DFT results

Formula, Symmetry, Case, Theory, Remark, Surface formation energy [J m⁻²]
magnesium lutetium aluminum oxide (MgLuAlO4), R3m, "(11-20)-oriented surface, film thickness 8.4 Å", HISS, doubtful: it includes the strain energy of another functional's geometry, 1.25
ThIrSi3, I4mm, "(100) surface, 8.5 Å film", HSEsol, doubtful: it includes the strain energy of another functional's geometry, 1.58
half-Heusler HfRhAs, F-43m, "(110) surface, 12.7 Å film", PET-MAD-S 1.6 (machine-learned potential), -, 1.89
titanium molybdenum nitride (Ti4MoN4), I4/m, "(001)-oriented surface, film thickness 8.4 Å", DFT-PBEsol, -, 1.81
LaIr2Ga2, P4/nmm, "(100) surface, 4.3 Å film", PET-OMAD-S (machine-learned potential), -, 1.25
magnesium iridium germanide (MgIrGe), P4/nmm, "(100)-oriented surface, film thickness 8.2 Å", DFT-PBEsol, -, 1.41
scandium copper germanide (Sc2CuGe2), C2/m, "(010)-oriented surface, film thickness 8.1 Å", DFT-r2SCAN, -, 1.69
ScPdIn2 intermetallic, C2/m, "(110)-oriented surface, film thickness 11.2 Å", r2SCAN+D3(BJ), doubtful: it includes the strain energy of another functional's geometry, 1.34
titanium ruthenium aluminum nitride (Ti4RuAlN2), P-6m2, "(11-20)-oriented surface, film thickness 4.4 Å", r2SCAN+SOC, doubtful: it includes the strain energy of another functional's geometry, 2.46
AuAg2 intermetallic, Immm, "(100)-oriented surface, film thickness 8.5 Å", r2SCAN+SOC, doubtful: it includes the strain energy of another functional's geometry, 1.12
PdAg8 intermetallic, I4/mmm, "(100)-oriented surface, film thickness 8.6 Å", DFT (LDA), doubtful: it includes the strain energy of another functional's geometry, 1.59
LiAlSe2, I-42d, "(110) surface, 8.3 Å film", TM, -, 0.58